When InNbTi2 (Fm-3m, no. 225) is calculated with DFT-PBEsol, the bulk modulus K is 136 GPa.
When Ag6AsPSe8 (Pm) is calculated with DFT-PBEsol, the bulk modulus K is 45 GPa.
When Cl2Mg2Se (P-3m1, no. 164) is calculated with r2SCAN+D3(BJ), the bulk modulus K is 33 GPa.
We ran DFT-PBEsol on Ga2GeSn3Y4 (Cm, no. 8) and found that its bulk modulus K is 72 GPa.
When Cs2Po5 (C2/m) is calculated with DFT-PBEsol, the bulk modulus K is 20 GPa.
We ran DFT (LDA) on GaPdY2 (Fm-3m, no. 225) and found that its bulk modulus K is 93 GPa.
When Ba2Bi4Mg2Sc (C2/m, no. 12) is calculated with MACE-MPA-0 (machine-learned potential), the bulk modulus K is 35 GPa.
We ran DFT-PBEsol on Zr2ZnAl (I4/mmm) and found that its bulk modulus K is 110 GPa.